1. Si(111) with every top Si atom bearing a single H, etch step (*Si)SiF3 + HF(g) + NH3(g) → *SiH + NH3(g) + SiF4(g) (HF breaking the last Si-Si back bond, with NH3 as the proton's relay; once the site has reacted with 2 HF), 1.15 nm² surface cell: transition-state theory on HSE06-D3(BJ)//r2SCAN+rVV10 (remark: r2SCAN+rVV10 missed its lab check on barriers) log10 of the first-order rate constant in s⁻¹ for reaction of the adsorbed reactant at 25 °C 1.9, log10 of the first-order rate constant in s⁻¹ for reaction of the adsorbed reactant at 250 °C 5.5, log10 of the first-order rate constant in s⁻¹ for reaction of the adsorbed reactant at 600 °C 7.3
2. 1L-WS2 on polar 1L-CuInP2Se6, 2×2/1×1 interface, polar sheet strained to commensurability, its P toward WS2, Cu-side contact: rev-vdW-DF2 with spin-orbit coupling (remark: not checked against measurements) valence band maximum relative to the vacuum above (at Γ in the supercell's folded zone) -5.459 eV, projected weight of the highest-energy valence band state on layer 1 from the bottom 100 %, projected weight of the highest-energy valence band state on layer 2 from the bottom 0.00 %, conduction band edge E_c at the supercell Γ point with respect to the vacuum above the slab -4.461 eV, wavefunction weight on layer 1 from the bottom at the conduction band edge E_c 96 %, wavefunction weight on layer 2 from the bottom at the conduction band edge E_c 4 %
3. methylated silica glass (SiCOH) with three Si atoms for every two methyl groups (simulation cell Si27C18O45H54), one HF molecule, TS geometry at one supercell's bottleneck, centred 1.94 Å from the nearest atom of the empty host, with a closest H–O contact of 2.08 Å: r2SCAN+rVV10 (remark: the glass is a bond-switching model; one of the path's saddles is unconfirmed, so the barrier may be too low; a lower path may be missing) net Bader charge on the molecule -0.04 e, molecular bond length 0.938 angstrom, displacement of the most displaced atom of the amorphous host 0.57 angstrom, glass strain energy 0.10 eV
4. a free-standing (0001) film of 6 cation layers cut from wurtzite (P63mc) AlN, 2×2 cell, with 3 × (NH2⁻ added on the positive face and H⁺ added on the negative face) per 33 Å² cell: r2SCAN+rVV10 (remark: not checked against measurements; sensitive to the arrangement of H) vacuum level step across the film (positive-polarization side minus negative-polarization side) 1.54 eV